Simulation summary

Calculations on Ge$_{Al}$ (site 5 of 5) in Ag$_3$Al$_5$ (space group P4mm, #99) (1 out of 20) with r2SCAN meta-GGA yield a substitution energy of 0.7 eV.